[DFT (PBEsol)] TaVN2 (space group P-6), +0.75% uniaxial strain along [1-100] (remark: doubtful): density of states within about 0.4 eV of the Fermi level = 0.312 states/eV per atom
[DFT (r2SCAN)] Nb3GeO8 (space group No. 123) (remark: doubtful): density of states within about 0.4 eV of the Fermi level = 0.383 states/eV per atom
[revPBE] AlTi3C2 (space group No. 194): density of states within about 0.4 eV of the Fermi level = 0.325 states/eV per atom
[BLYP] Cr2Sc (space group No. 194): density of states within about 0.4 eV of the Fermi level = 1.393 states/eV per atom
[DFT (PBE)] Al12WNbTa2 (space group No. 47): density of states within about 0.4 eV of the Fermi level = 0.239 states/eV per atom
[AM05] TaTi2C2Si (space group P-6m2), -0.8% uniaxial strain along [11-20]: density of states within about 0.4 eV of the Fermi level = 0.361 states/eV per atom
[DFT (PBE)] Ni3Co5Si2Ge2 (space group No. 25): density of states within about 0.4 eV of the Fermi level = 0.864 states/eV per atom, spin polarisation near the Fermi level = -9.90 %, largest spin moment on one atom = 0.309 μB
[DFT (r2SCAN)] RuFe2Pt (space group P4/mmm): density of states within about 0.4 eV of the Fermi level = 0.688 states/eV per atom, largest spin moment on one atom = 3.090 μB
[DFT (PBEsol)] Co2Al13Cd (space group Amm2): density of states within about 0.4 eV of the Fermi level = 0.422 states/eV per atom
[PW91] Nb2CN (space group No. 164), P-3m1 site ordering, fraction of unlike pairs = 25%: density of states within about 0.4 eV of the Fermi level = 0.399 states/eV per atom
[DFT (LDA)] Sc2Ge3S6 (space group No. 160): density of states within about 0.4 eV of the Fermi level = 0.206 states/eV per atom
[DFT (PBEsol)] Co21Fe2B6 (space group No. 225): density of states within about 0.4 eV of the Fermi level = 1.073 states/eV per atom, spin polarisation near the Fermi level = -49.51 %, largest spin moment on one atom = 2.811 μB